First-principles data

Compound	Space group	Functional	Remark	Result
Zn4SO3	P-43m	DFT-r2SCAN	doubtful: it includes the strain energy of another functional's geometry	alloy formation enthalpy from the F-43m parent compounds ZnO and ZnS 86.22 meV atom⁻¹
Zn4S3O	P-43m, no. 215	BLYP	-	alloy formation enthalpy from the F-43m parent compounds ZnO and ZnS 79.44 meV atom⁻¹; VRH Poisson's ratio 0.299; polycrystalline P-wave velocity 5.496 km s⁻¹; polycrystalline shear wave velocity 2.945 km s⁻¹; Debye temperature from elastic constants 366.4 K
Zn2SO	P-4m2, no. 115	LDA+U	doubtful: it includes the strain energy of another functional's geometry	alloy formation enthalpy from the F-43m parent compounds ZnO and ZnS 102.6 meV atom⁻¹